Computed values

CHOH adsorbed on Rh(111) precovered with 1.9 (EtCp) per nm², 1.57 nm² cell
functional: rev-vdW-DF2
nearest surface Rh distance from adsorbate C: 2.05 Å
intramolecular C–H bond length of the adsorbed species: 1.11 Å
intramolecular C–O bond length of the adsorbed species: 1.37 Å
intramolecular O–H bond length of the adsorbed species: 0.99 Å